crystal, symmetry, functional, result
K2YCoO4, Pm, hybrid DFT (HSE06), max. Γ phonon freq. (computed cell) 631.2 cm^-1; maximum local spin moment 1.831 μ_B
NiPtF6, R-3, DFT (r2SCAN), max. Γ phonon freq. (computed cell) 587.1 cm^-1; maximum local spin moment 1.735 μ_B
CaZnGa2Al, F222, PET-MAD-S 1.6 (machine-learned potential), max. Γ phonon freq. (computed cell) 292.5 cm^-1
CaMgAg2Zn, F222, MACE-MPA-0 (machine-learned potential), max. Γ phonon freq. (computed cell) 206.4 cm^-1